According to r²SCAN, a neutral Sc vacancy (site 2 of 2) in Sc2PbZrO6 [R3] (70-atom cell) (remark: doubtful: the cell isn't fully relaxed) has a M_tot per cell of 1 μ_B and a highest spin moment of any atom of 0.209 μ_B.
According to optB88-vdW, a neutral vanadium vacancy (Vac_V) (site 1 of 2) in MgV2HfO6 [R3] (40-atom simulation cell) has a M_tot per cell of 11 μ_B and a highest spin moment of any atom of 1.780 μ_B.
According to DD-RSH-CAM, Sn substituting for Ga (site 3 of 7) in InGa7Te3Se5 [P3m1] (1 in 21) (remark: doubtful) has a M_tot per cell of 1 μ_B.
At the r²SCAN level, a substitutional arsenic impurity at the sulfur site (As_S) (site 1 of 6) in Hf2S3Se [P3m1] (doped with 4.17% arsenic) (remark: doubtful: the moment doesn't fit the electron count, so bands are partly filled on this k-mesh) shows a M_tot per cell of 0.556 μ_B and a highest spin moment of any atom of 0.128 μ_B.